r²SCAN+rVV10 predicts that CH₃ on the 2×1 Si(100) surface, each dimer half OH- and half H-terminated, with the OH ends all on one side of the row (coverage 0.85 per nm², reacted: CH4 (with H from the surface, unbound)) (remark: not checked against measurements; other products may be lower) has a reactive adsorption energy from the gas (negative if exothermic) of -1.35 eV.